Computed values

crystal  symmetry  theory  E_form [eV/atom]
MgAgInSeS₂  No. 8  GGA-PBEsol  -0.70